Calculated properties

1. orthorhombic ScB2C (Pmma, orthorhombic): mBEEF mean density of states in a window of roughly ±0.2 eV centred on EF 0.243 states/eV per atom
2. V3Pt5 (P4/mmm): vdW-DF3-opt1 volume 14 Å³/atom